Simulation summary

HSEsol predicts that La3PSeS in C2 has a mean density of states in a window of roughly ±0.4 eV centred on E<sub>F</sub> of 0.359 states/eV per atom and a mixing energy relative to La<sub>3</sub>PSe<sub>2</sub> and La<sub>3</sub>PS<sub>2</sub> in the Immm structure of 5.156 meV/atom.
PET-OMat-S (machine-learned potential) gives Ti<sub>3</sub>SnO<sub>8</sub> in C222 a frequency of the highest optical mode at Γ in the computed cell of 773.8 1/cm and a mixing energy relative to TiO<sub>2</sub> and SnO<sub>2</sub> in the I41/amd structure of 23.39 meV/atom.
r2SCAN+D3(BJ) predicts that ZrS<sub>3</sub> in P2<sub>1</sub>/m (under uniaxial strain of +2.25% in the [100] direction) has a longest Zr bond length in the first coordination shell of 2.765 Å and an average strain perpendicular to the loading direction of -0.333 %.
r2SCAN predicts that chalcopyrite MgSiAs<sub>2</sub> (sheared by +5.4% between the [001] and [100] axes) has an average nearest-neighbour interatomic distance of 2.413 Å, a distance from arsenic to the closest atom in its first coordination shell of 2.341 Å and a longest As bond length in the first coordination shell of 2.636 Å.
LDA gives Nb<sub>6</sub>IrAl in Pm-3 an average volume per atom of 16.5 A^3/atom.
rVV10 predicts that W<sub>2</sub>CrS<sub>4</sub>Se<sub>2</sub> in P3m1 has a direction-averaged hole mass m<sub>h</sub> (harmonic mean) of 1.014 m0.
HSE06 gives CeScSi in I4/mmm a net magnetization of 0.64 μB/atom.
PBEsol gives NaLi<sub>2</sub>F<sub>3</sub> in Immm an average volume per atom of 9.9 A^3/atom.
r2SCAN gives Fr<sub>2</sub>RbH<sub>3</sub> in I4/mmm an a-axis length of 4.502 Å, a lattice constant c of 19.00 Å, a density ρ of 4.608 g cm⁻³ and an average nearest-neighbour interatomic distance of 3.081 Å.
PET-OMat-S (machine-learned potential) gives HfTiMoCu in P4mm an E<sub>form</sub> of -0.13 eV per atom.
GW (G0W0 from r2SCAN) gives Cd3Zn4Se7 in R3m a calculated lowest direct bandgap of 1.746 eV.
PET-MAD-S 1.6 (machine-learned potential) gives As<sub>3</sub>AlN<sub>3</sub>Sb in Cm an E<sub>form</sub> of 0.25 eV per atom.